Simulation summary

compound & case & functional & remark & ΔEB(O 1s, initial state) with respect to the pristine-film O average [eV] & initial-state ΔBE(O 1s) vs. the same atom without the defect [eV] \\
\hline
low-density amorphous InGaZnO4 (5.53 g/cm³) & O atom (bonded to 3 Ga; 2.94 Å from the defect) at an O vacancy (charge 0; the missing O was bonded to 3 In and 1 Ga; nearest metals In at 1.5 Å, Ga at 1.8 Å, In at 2.6 Å, In at 2.7 Å and Ga at 3.2 Å) & r2SCAN meta-GGA & not checked against measurements; a learned potential made the glass; includes a lasting rearrangement of the glass; with the core hole its sign may differ & 0.09 & -0.06 \\